PBEsol run on Cu2HgSnSe3Te (Cm) finished: theoretical bandgap = 0.00 eV
HSE06 run on W3Mo2Ni (Amm2), (010) surface, 8.1 Å film finished: theoretical bandgap = 0.00 eV
PBEsol run on intermetallic YPd3Au4 (100) surface (Immm), 4.0 Å thick film finished: theoretical bandgap = 0.00 eV
v2-sregTM run on IrRhP4 (Pc) finished: theoretical bandgap = 0.59 eV
r2SCAN+rVV10 run on yttrium scandium nitride (YSc2N3) (P4/nmm), (001) slab, 13.8 Å thick film finished: theoretical bandgap = 0.40 eV
HSE06 run on Zr4CN3 (11-20) surface (P-3m1), 4.8 Å thick film finished: theoretical bandgap = 0.00 eV
PBEsol run on ordered Ba0.5Ca0.5MgPH (Imma) finished: theoretical bandgap = 1.15 eV
PBEsol run on orthorhombic TlO4Cl (100) surface, 9.3 Å thick film finished: theoretical bandgap = 4.77 eV
r2SCAN run on intermetallic NiCu4Al5 (101) surface (P4/mmm), 11.6 Å thick film finished: theoretical bandgap = 0.00 eV
HSE06 run on Rb2CdFCl3 (100) surface (Immm), 11.1 Å thick film finished: theoretical bandgap = 4.60 eV
HSE12s run on Ag4Al7 (C2/m), (100) surface, 9.1 Å film finished: theoretical bandgap = 0.00 eV
sX-LDA run on lanthanum copper sulfide (LaCuS2) (Pnma) finished: theoretical bandgap = 2.58 eV